With DFT-HSE06, we obtain for orthorhombic Cu2O3 (Fdd2) a calculated band gap of 1.5 eV. Calculations on rhombohedral Bi6PbTe10 (R-3m) with r²SCAN+rVV10 yield a calculated band gap of 0.7 eV. With DFT-r2SCAN, we obtain for orthorhombic Rh2NiBa2 (Immm) a calculated band gap of 0.0 eV. With r²SCAN+rVV10, we obtain for Sr5Ca2Bi5 (C2/m) a calculated band gap of 0.0 eV. Calculations on orthorhombic MnBiO4 (Cmmm) with DFT-HSE06 yield a calculated band gap of 0.0 eV. With DFT-r2SCAN, we obtain for monoclinic AlCu11Y (C2/m) a calculated band gap of 0.0 eV. Calculations on cubic CrRh2Ge (Fm-3m) with DFT-HSE06 yield a calculated band gap of 0.0 eV. With DFT-HSE06, we obtain for trigonal ordered Rb0.5K1.5SeO4 (P-3m1) a calculated band gap of 5.8 eV. With DFT-r2SCAN, we obtain for orthorhombic AlRh2LaCa (Imm2) a calculated band gap of 0.0 eV. Calculations on orthorhombic Zn2La5 (Ibam) with DFT-r2SCAN yield a calculated band gap of 0.0 eV. Calculations on triclinic PdS6I2 (P-1) with DFT-HSE06 yield a calculated band gap of 1.6 eV. With DFT-HSE06, we obtain for orthorhombic C10H12AgF4N2NbO3 (Cmme) a calculated band gap of 3.2 eV.